Simulation summary

| Crystal | Space group | System | Functional | Remark | Result |
|---|---|---|---|---|---|
| TiTa15 | Pm-3m, cubic | - | DFT-HSE06 | - | average DOS within approximately ±0.4 eV of the Fermi level 1.124 states/eV per atom |
| CaGaP2O8 | C2/m, monoclinic | lattice fixed to that of BaGaP2O8 | DFT-PBEsol | - | average DOS within approximately ±0.4 eV of the Fermi level 0.670 states/eV per atom |
| selenium disulphide (SeS2) | Pa-3, cubic | - | TASK | - | average DOS within approximately ±0.4 eV of the Fermi level 0.272 states/eV per atom |
| Ag2SnBi | P3m1, trigonal | - | optB88-vdW | - | average DOS within approximately ±0.4 eV of the Fermi level 0.414 states/eV per atom |
| Nb4Ru4CN3 | I4mm, tetragonal | - | HSEsol | - | average DOS within approximately ±0.4 eV of the Fermi level 0.363 states/eV per atom |
| Ti4Ag3Au5 | I4mm | - | DFT-r2SCAN | doubtful: the average over energy may be far from the value at the Fermi level itself, and can even change the other way | average DOS within approximately ±0.4 eV of the Fermi level 0.401 states/eV per atom |
| CrTi2NbN4 | Cm, monoclinic | UUD spin structure | OFR2 | - | average DOS within approximately ±0.4 eV of the Fermi level 0.428 states/eV per atom; spin polarization around the Fermi energy 2.98 %; maximum local spin moment 2.347 μ_B |
| Ni2Pd4Au3In3 | P3m1, trigonal | lattice fixed to that of Ni2Pd4Cu3In3 | vdW-DF-C09 | - | average DOS within approximately ±0.4 eV of the Fermi level 0.531 states/eV per atom |
| TiIrO4 | Cmmm | - | DFT-r2SCAN | - | average DOS within approximately ±0.4 eV of the Fermi level 0.360 states/eV per atom; energy per atom referenced to the I41md atomic arrangement -5.487 meV atom⁻¹ |
| C12H12Br4CuN2 | P-1, triclinic | +1.6% (100) biaxial strain | MVS | doubtful: a missing or small moment may come from starting with too little spin, or none | average DOS within approximately ±0.4 eV of the Fermi level 0.080 states/eV per atom |
| AuSnSb | P2_13, cubic | (001) biaxial strain, ε∥ = +3%, ε⊥ = 0 | DFT-PBEsol | - | average DOS within approximately ±0.4 eV of the Fermi level 0.467 states/eV per atom; E_strain 23.83 meV atom⁻¹; mean in-plane normal stress in the tension-positive convention 4.718 GPa |
| BaV5O8 | P4/m, tetragonal | - | r2SCAN-L | - | average DOS within approximately ±0.4 eV of the Fermi level 0.324 states/eV per atom |
| V4GaS8 | F-43m, cubic | +1.5% (001) biaxial strain | WC | - | average DOS within approximately ±0.4 eV of the Fermi level 0.669 states/eV per atom |
| FeGa | Pm-3m, cubic | - | v2-sregTM | - | average DOS within approximately ±0.4 eV of the Fermi level 1.061 states/eV per atom; spin polarization around the Fermi energy -69.27 %; maximum local spin moment 0.720 μ_B |
| Ti3W3Al2C4 | P3m1, trigonal | +1.6% uniaxial deformation along [0001] | DFT (LDA) | - | average DOS within approximately ±0.4 eV of the Fermi level 0.380 states/eV per atom; E_strain 3.012 meV atom⁻¹; σ (uniaxial, tension positive) 5.152 GPa |
| Cu4S | P-42_1c, tetragonal | - | mBEEF | - | average DOS within approximately ±0.4 eV of the Fermi level 0.203 states/eV per atom |